Q: What does PBEsol+SOC give for CN3Nb4 (Pmm2)?
A: The mean density of states in a window of roughly ±0.2 eV centred on E_F is 0.401 states/eV per atom.